{"formula": "a-InGaZnO4 obtained at a quenching rate of 270 K ps⁻¹", "case": "O atom (of a hydroxyl; neighbours Zn at 2.05 Å (which has 4 O), Ga at 2.06 Å (5 O), In at 2.59 Å (6 O); H at 0.976 Å; 0.98 Å from the defect) at interstitial H (charge +1; as a hydroxyl; nearest metals Ga at 2.4 Å, Zn at 2.5 Å, Zn at 2.6 Å, In at 2.9 Å and Zn at 2.9 Å)", "xc": "r2SCAN", "remark": "not checked against measurements; a learned potential made the glass; includes a lasting rearrangement of the glass; without the cell's charged background, about 0.2 eV higher per unit of positive charge; with the core hole its sign may differ", "O 1s BE shift (initial state only) vs. mean O BE of the defect-free film [eV]": 1.11, "O 1s binding energy shift without final-state effects, relative to the same atom in the absence of the defect [eV]": 0.95}